PBEsol predicts that a (001)-oriented surface of cubic PdTe2 (palladium ditelluride) (Pa-3, no. 205) (13.1 Å film) has a workfunction of 4.62 eV.
PBE gives neutral antisite silver on the germanium sublattice in tetragonal HfAgGe (I4/mmm, no. 139) (30-atom cell) a density of states within about 0.4 eV of the Fermi energy of 0.355 states/eV per atom.